First-principles data

crystal  symmetry  case  functional  monolayer CBM Ca(s) fraction [%]  Ca-d weight at the CBM (freestanding layer) [%]  monolayer CBM H(s) fraction [%]  monolayer CBM S(s) fraction [%]  S p-projected share of the lowest unoccupied states of the isolated monolayer [%]
Ca(SH)2  P-3m1  orbitals: Ca H S  r2SCAN+rVV10  5  68  11  2  5